First-principles data

1. the gas-phase ion-pair formation e⁻ + BiMe2 → BiMe⁺ + CH3⁻ + e⁻: ωB97M-V//ωB97X-D3(BJ) (remark: not checked against measurements) thermochemical threshold at 0 K 9.16 eV
2. GeO⁺ + OH + 2e⁻ channel in electron ionization of gas-phase GeO(OH): r2SCAN-D4//ωB97X-D3(BJ) (remark: not checked against measurements) thermochemical threshold at 0 K 12.69 eV
3. gas-phase dissociative ionization e⁻ + SbMe2(SMe) → SbMe2⁺ + SMe + 2 e⁻: PBE0-D3(BJ)//ωB97X-D3(BJ) (remark: not checked against measurements) thermochemical threshold at 0 K 10.04 eV
4. the gas-phase dissociative ionization e⁻ + AsH2(SiMe3) → AsH(SiMe3)⁺ (rearranged) + H + 2 e⁻: CCSD(T)//ωB97X-D3(BJ) (remark: not checked against measurements) thermochemical threshold at 0 K 10.61 eV
5. the gas-phase ion-pair formation e⁻ + Ge(NMe2) → Ge⁺ + NMe2⁻ + e⁻: CCSD(T)//ωB97X-D3(BJ) (remark: not checked against measurements) thermochemical threshold at 0 K 10.52 eV
6. gas-phase dissociative electron capture by [GaH$_3$]2 to give GaH$_3$ and the GaH$_3$⁻ anion: r2SCAN-D4//ωB97X-D3(BJ) (remark: not checked against measurements) thermochemical threshold at 0 K 0.73 eV
7. the gas-phase ion-pair formation e⁻ + POCl → PO⁺ + Cl⁻ + e⁻: CCSD(T)//ωB97X-D3(BJ) (remark: not checked against measurements) thermochemical threshold at 0 K 8.52 eV
8. F⁻ production by DEA to gas-phase ZrF(OH)$_2$ with Zr(OH)$_2$ as the neutral fragment: CCSD(T)//ωB97X-D3(BJ) (remark: not checked against measurements; a ground state's spin is unsure) thermochemical threshold at 0 K 3.67 eV
9. IrCl3 + Br⁻ channel of DEA to gaseous IrCl3Br: r2SCAN-D4//ωB97X-D3(BJ) (remark: not checked against measurements; a ground state's spin is unsure) thermochemical threshold at 0 K -1.18 eV
10. gas-phase dissociative electron attachment e⁻ + ZrCl3(SMe) → ZrCl2(SMe) + Cl⁻: PBE0-D3(BJ)//ωB97X-D3(BJ) (remark: not checked against measurements) thermochemical threshold at 0 K 1.44 eV
11. reaction ZnClI(g) + e⁻ → ZnI⁺(g) + Cl(g) + 2e⁻: r2SCAN-D4//ωB97X-D3(BJ) (remark: not checked against measurements) thermochemical threshold at 0 K 12.79 eV
12. gas-phase ion-pair formation e⁻ + In(NMe3) → In⁻ + NMe3⁺ + e⁻: CCSD(T)//ωB97X-D3(BJ) (remark: not checked against measurements; an atom's spin-orbit lowering may be too small) thermochemical threshold at 0 K 7.91 eV